First-principles data

Crystal & Space group & System & Method & Remark & Result \\
\hline
TbNi2Ge2 & I4/mmm & (100) surface, 4.0-Å-thick slab & DFT (PBEsol) & - & avg. NN distance rNN 2.376 Å; distance between the top and bottom atomic planes of the slab 2.652 Å; shortest interatomic distance 2.304 Å \\
cassiterite (SnO2) & - & Ir(Sn) center, site fraction 1/8 & PBEsol+SOC & doubtful: the moment doesn't fit the electron count, so bands are partly filled on this k-mesh & total magnetic moment per cell 0.621 μB; largest atomic spin magnetic moment 0.387 μB; largest absolute orbital contribution to an atom's magnetic moment 0.274 μB \\
V6Cr5Al & Immm & Fe(V) center (next to 2 Al, 6 Cr and 6 V), 8.33% Fe substitution & DFT (PBEsol) & - & DOS within ~0.4 eV of EF 0.832 states/eV per atom \\
ScTa8 & I4/mmm & - & r2SCAN meta-GGA & - & computed energy gap 0.00 eV \\
CuAg3Zn2Si2S8 & C2 & - & AM05 & doubtful: it includes the strain energy of another functional's geometry & alloy formation enthalpy from the I-4 parent compounds Cu2ZnSiS4 and Ag2ZnSiS4 3.911 meV/atom \\
BaMnN3 & Cmcm & (100) surface, 4.2-Å-thick slab & DFT (PBEsol) & - & DOS within ~0.2 eV of EF 0.395 states/eV per atom \\
Cs3MnI5 & I4/mcm & neutral I vacancy (next to 1 Mn), 36-atom cell & vdW-DF-cx & - & total magnetic moment per cell 19 μB; largest atomic spin magnetic moment 4.346 μB \\
VPO5 & - & two-dimensional structure & HSE12s & - & E_vac − E_CBM 5.47 eV \\